Compound & Case & Functional & Result \\
\hline
(101) face of α-cristobalite (SiO$_2$) bearing 4.9 single silanols (≡Si–OH) per square nanometre & reaction O-SiH(NMe2)2* + NH3 → O-Si(NH2)(NMe2)2* + H2 (co-reactant's ligand exchange; following O-H* + SiH(NMe2)3 → O-SiH(NMe2)2* + HNMe2; the grafted Si is bonded to one O of the surface), A$_{cell}$ = 1.63 nm² & r2SCAN+rVV10 & length of the new Si-N bond in the product 1.74 Å; length of the new H-O bond in the product 0.99 Å \\
(0001)-oriented beta-Si$_3$N$_4$ with surface concentrations of 6.0 NH$_2$/nm2 and 6.0 NH/nm2 & reaction Ga-N-H* + SiH2I2 → Ga-N-SiH2I* + HI (next cycle's ligand exchange; following N-H* + GaMe3 → N-GaMe2* + CH4 and then N-GaMe2* + NH3 → N-GaMe(NH2)* + CH4 and then N-GaMe(NH2)* + NH3 → N-Ga(NH2)2* + CH4; the grafted Ga is bonded to one N and one NH2 of the surface), A$_{cell}$ = 1.50 nm² & r2SCAN+rVV10 & length of the new Si-N bond in the product 1.68 Å \\